Simulation summary

formula  case  method  remark  quadrupole coupling constant of ⁶⁷Zn [MHz]
ZnO (zinc oxide)  S–S complex (S_O–S_O), charge +1, spin 1/2, about Cs symmetry, nucleus: Zn with 2 O at 1.89 Å and 2 S at 2.27 Å, 2.27 Å from the atom with the most spin  PBEsol on HSE06 geometries  this charge is never the stable one; the sign means little, as η is near 1  -30.4